compound	symmetry	case	method	remark	result
SiH3N(CH3)2* → N(CH3)2* + SiH3* on Si-terminated CoSi2(111) with 16.1 preadsorbed Si atoms/nm²	-	periodic surface cell of 1.12 square nanometres	harmonic transition-state theory on r2SCAN+rVV10//rev-vdW-DF2	the same calculation in rev-vdW-DF2 missed its lab check on clean surfaces' barriers; may be too fast, as any rise to the separated fragments isn't counted	log10 of the forward rate constant in s⁻¹ (200 °C) 8.5; log10 of the forward rate constant in s⁻¹ (300 °C) 9.3; log10 of the forward rate constant in s⁻¹ (400 °C) 9.8; log10 of the reaction probability per collision from the gas (300 °C) -1.1
the reaction SiCl4* → SiCl3* + Cl* on Ni/Si-terminated NiSi(111) precovered with 1.9 (EtCp) per nm²	-	1.54 nm² cell	RPBE//rev-vdW-DF2	the clean surface's cell may differ in width	energy of the transition state less that on the clean surface, both relative to the gas 0.20 eV
single adatom of Mg at a step of type A (square microfacet) on Pd(111)	-	-	transition-state theory on RPBE with PBEsol's prefactor	the same calculation in r2SCAN+rVV10 missed its lab check on barriers; the slab's magnetism may be an artefact	rate per path of hopping along the step's foot (25 °C) 2.3e+07 s⁻¹; rate per path of hopping along the step's foot (100 °C) 2.7e+08 s⁻¹; rate per path of hopping along the step's foot (250 °C) 4.6e+09 s⁻¹; rate per path of hopping along the step's foot (400 °C) 2.2e+10 s⁻¹
bare (100)-oriented ZrN surface	-	ordered monolayer of the thiol C10H5F17S (R-SH → RS* + ½ H2, R = 1H,1H,2H,2H-perfluorodecyl), 2.73 molecules per square nanometre, with 2 in the computational cell	r2SCAN+rVV10 on rev-vdW-DF2 geometries	this kind of calculation missed its lab check; such changes were mostly too negative	change in work function on coating 1.14 eV
Nb4N3	No. 139	B bound to the N vacancy, energetically preferred N site, 6 Nb in the coordination shell of B	r2SCAN+rVV10 on rescaled r2SCAN geometries	not checked against measurements; includes the vacancy's move to another kind of site; a site further from the vacancy may bind it more	binding energy of interstitial B to the vacancy (positive if they attract, without zero-point energy) -0.01 eV; binding energy of interstitial B to the vacancy (positive if they attract, with zero-point energy from r2SCAN) -0.01 eV
molybdenum disulfide (MoS2)	No. 194	2H phase, sheared along [1-100] on (0001), remaining stresses zero	r2SCAN+rVV10	on a k-mesh that may miss the band edges	calculated band gap (at 0% shear strain) 1.02 eV; calculated band gap (at 1.4% shear strain) 1.02 eV; calculated band gap (at 2.4% shear strain) 1.03 eV; calculated band gap (at 3% shear strain) 1.03 eV; calculated band gap (at 3.5% shear strain) 1.03 eV; calculated band gap (at 4.4% shear strain) 1.04 eV
rutile tin dioxide	-	Zn_{Sn}, total magnetic moment 3 μB for q = +1 and 2 μB for q = 0	HISS	the same atoms are lower as another defect; this method missed its lab check	transition level above valence band (+1/0) 1.21 eV; transition level below conduction band (+1/0) 2.84 eV
Ge(110), with one H on each top Ge atom, after adsorbing 17.7 O per nm²	-	reaction 1/2 O2(g) → O(surface), 1.36 nm² cell	r2SCAN+rVV10	this method missed its lab check on metals; a rebuilt layer, which a real surface needn't reach	mean reaction energy (from zero up to this coverage) -2.75 eV; mean reaction energy (from 8.8 per nm² up to this coverage) -2.76 eV
In-Zn-O in the amorphous phase (In:Zn at. ratio 5:1)	-	O atom (bonded to 3 In and 1 Zn; 2.64 Å from the defect) at an O vacancy holding one H (charge +1; as H on metal; the missing O was bonded to 3 In and 1 Zn; nearest metals In at 1.8 Å, In at 2.0 Å, Zn at 2.2 Å, In at 2.4 Å and In at 3.4 Å)	r2SCAN	such values missed their lab check; a learned potential made the glass; includes a lasting rearrangement of the glass	quadrupole coupling C_Q of ¹⁷O 1.68 MHz; field-gradient asymmetry η 0.50
OH-terminated anatase TiO2(001) with 4.7 terminal OH groups per nm²	-	reaction O-Ti(NMe2)3* → O-TiH(NMe2)2* + MeN=CH2 (β-hydride elimination; following O-H* + Ti(NMe2)4 → O-Ti(NMe2)3* + HNMe2; the grafted Ti is bonded to one O of the surface), 1.28 nm² simulation cell	r2SCAN+rVV10	the saddle may be that of another motion; the starting surface has a lower form	zero-point correction to the activation barrier -0.15 eV
the gas-phase protolysis Nb(CH3O)F4 + CH3OH → Nb(CH3O)2F3 + HF	-	-	ωB97X-D3(BJ)	-	H-F distance (new bond in the second product) 0.93 Å; H-F Mayer bond order (new bond in the second product) 0.97
amorphous InGaZnO_x (In/Ga/Zn molar ratio 2/1/1)	-	Zn atom (bonded to 4 O at 1.89 to 2.00 Å), defect-free, melt-quenched sample 8	HSE06 on r2SCAN geometries	such values missed their lab check; a learned potential made the glass	quadrupole coupling C_Q of ⁶⁷Zn -16.9 MHz